DFT results

gaseous MoS3⁻ (doublet, anion of: molybdenum trisulfide) was studied in ωB97X-D3(BJ), where its zero-point energy correction equals 0.125 eV.

the [Pd(NO₃)(OH)(H₂O)₂] species in an aqueous medium (square planar, singlet, ligand bound by 1 O; ligand, in any protonation state: nitrate) was studied in ωB97M-V/SMD//B3LYP-D4 with no outer waters, where its Pd IAO atomic charge equals 1.00 e, its IAO-derived net charge of bound NO₃ equals -0.72 e, its average intrinsic atomic orbital (IAO) charge per coordinated water molecule equals 0.15 e, its OH ligand charge (IAO) equals -0.58 e and its charge of the most positive hydrogen atom in the intrinsic atomic orbital basis equals 0.448 e.

the reaction Ti(NH3)F2* → TiF2* + NH3* on N/Ti-terminated TiN(100) was studied in RPBE//rev-vdW-DF2 (remark: this method puts whole depositions too far uphill), where its reaction energy with each species adsorbed separately equals 0.31 eV.

the gas-phase ion-pair formation e⁻ + ZrF4(OMe2) → ZrF3(OMe2)⁺ + F⁻ + e⁻ was studied in PBE0-D3(BJ)//ωB97X-D3(BJ) (remark: not checked against measurements), where its thermochemical reaction threshold ΔE(0 K) equals 9.12 eV.

Within r2SCAN, an O atom (bonded to 2 In and 1 Ga; to 2 In, 1 Ga and 1 Zn without the defect; 3.52 Å from the defect) at interstitial H (charge +1; as a hydroxyl; nearest metals Zn at 2.3 Å, In at 2.6 Å, Ga at 2.7 Å, In at 2.7 Å and In at 2.9 Å) in amorphous In-Ga-Zn-O (In:Ga:Zn = 4:1:1) (remark: not checked against measurements; a learned potential made the glass; includes a lasting rearrangement of the glass; without the cell's charged background, about 0.2 eV higher per unit of positive charge; with the core hole its sign may differ) is found to have an O 1s BE shift (initial state only) vs. mean O BE of the defect-free film of 0.09 eV and an initial-state contribution to the O 1s binding energy shift, referenced to the same atom with no defect present of -0.27 eV.

polar orthorhombic (Pca21) Hf0.5Zr0.5O2 with La on 6.25% of the cation sites and compensating vacancies on 1.56% of the O sites ((111) film at -2% biaxial strain, one quasi-random Hf15Zr15La2O63 cell) was studied in HSE06 on r2SCAN+rVV10 geometries (remark: not checked against measurements), where its calculated VBM–CBM gap (counting any defect levels) equals 5.09 eV.

The band of the umbrella of CH3 bonded to N (6 modes per cell) at the reacting site after the step N-H* + Hf(NMe2)4 → N-Hf(NMe2)3* + HNMe2 on (0001)-oriented β-Si₃N₄ with 6.0 NH₂ and 6.0 NH surface species per nm² (1.5 nm² cell) was studied in r2SCAN+rVV10 (remark: not checked against measurements; the product may have lower forms), where its IR band intensity per simulation cell (electric field along the surface normal) equals 0.7 km/mol.

Within transition-state theory on rev-vdW-DF2//r2SCAN+rVV10, pentakis(dimethylamido)tantalum adsorbed on a full inhibitor layer of bis(dimethylamino)dimethylsilane (bound by SiMe2(NMe2)2 + H* → SiC4H12N* + C2H7N; 2.1 per nm²), less one molecule per cell, on OH-terminated amorphous SiO₂ (4.1 OH nm⁻²) (1.45 nm² cell) (remark: not checked against measurements; one patch of a glass that a learned potential made; the reference layer relaxed to a lower form; the slab has a lower form; with estimated vibrations) is found to have a common logarithm of k_des in s⁻¹ for the molecularly adsorbed species leaving intact at 150 °C of 11.6.

Within LAK + a wind-force scattering model, the jump of one solute Rh atom into a neighboring Ru vacancy in Ru (P63/mmc) (2.7 Å jump with fractional vector 1, 1, 0) (remark: the same calculation in r2SCAN missed its lab check; the calculated sign isn't robust; its sign is often wrong in transition metals) is found to have an electron-wind parameter K = ρZ_wind for I ∥ jump vector, counted negative when the wind drives the atom along the electron flow of 2 μΩ·cm.

Within ωB97X-D3(BJ), gaseous ZnMeCl⁻ (doublet, anion of: chloro(methyl)zinc) is found to have a Hirshfeld charge q(Zn) of -0.04 e, a methyl ligand Hirshfeld charge q(Me) of -0.41 e, a Hirshfeld charge q(Cl) of -0.55 e, a Hirshfeld spin population on the Zn atom of 0.76, a sum of Hirshfeld atomic spin populations over the methyl ligand of 0.17 and a Hirshfeld spin population on the Cl atom of 0.07.

Within harmonic transition-state theory on optB88-vdW//rev-vdW-DF2, the reaction Al(CH3CH(CH3)O)(C2H5)* → Al(CH3CH(CH3)O)* + C2H5* on Al-terminated γ-TiAl(110) (remark: the same calculation in rev-vdW-DF2 missed its lab check on barriers) is found to have a log10 of the forward rate constant in s⁻¹ at 200 °C of 3.7, a log10 of the forward rate constant in s⁻¹ at 300 °C of 5.3, a log10 of the forward rate constant in s⁻¹ at 400 °C of 6.5 and a 300 °C reverse rate constant per site at unit coverages, log10(k/s⁻¹) of 11.7.

the isolated neutral N–Br diatomic system (lowest electronic state found, relative to the separate atoms) was studied in scalar-relativistic r2SCAN (remark: not checked against measurements), where its interaction energy at a separation of 1.5 Å equals -1.164 eV and its interaction energy at a separation of 1.6 Å equals -2.131 eV.

An O atom (neighbours Ga at 1.77 Å (which has 4 O), Zn at 2.01 Å (5 O), In at 2.06 Å (6 O)) in amorphous In-Ga-Zn oxide (In:Ga:Zn = 1:2:1) (defect-free, quenched sample 4, 1 eV broadening, energy scale calibrated to ZnO's measured peak) was studied in r2SCAN with a full core hole (remark: such values missed their lab check; a learned potential made the glass), where its position of the 5th of 5 absorption peaks at the O K edge equals 545.4 eV.

Within LDA, polar orthorhombic ZrO₂ containing Si on 12.5% of the cation sites in a planar arrangement, adjacent cation planes normal to the a axis being filled in turn (stress-free, Zr28Si4O64 cell, single domain, axis 1 the long one and 3 along the polarization as counted from fluorite) (remark: not checked against measurements; functionals disagree widely) is found to have a piezoelectric stress constant e33 of -2.02 C/m².

A complex of a nitrogen dopant on an oxygen site and a carbon dopant on an oxygen site in m-HfO₂ (charge +2, spin 1/2, on the O site with 3 Hf at a mean 2.08 Å and the O site with 3 Hf at a mean 2.08 Å, about C1 symmetry, nucleus: Hf with 6 O at 2.03 to 2.25 Å and 1 C at 2.38 Å, 2.38 Å from the atom with the most spin) was studied in DD-PBE0 on HSE06 geometries (remark: hardly checked against measurements for such a metal; the orbital term is left out, and may be large; the isotropic part lacks core polarization), where its A_iso(¹⁷⁷Hf) equals 45.5 MHz and its ¹⁷⁷Hf anisotropic hyperfine parameter b (A∥ = a + 2b) equals 5.03 MHz.

Within rev-vdW-DF2//r2SCAN+rVV10, AlMe3 adsorbed on InP(100)-(2×2), ending in P dimers with one H each (coverage 0.72 per nm², intact) (remark: not checked against measurements; counts from the monomer, though the vapour can be largely dimers; at best metastable, as a reacted form is lower in r2SCAN+rVV10) is found to have an adsorbate binding energy Eb (more negative = stronger binding) of -0.97 eV.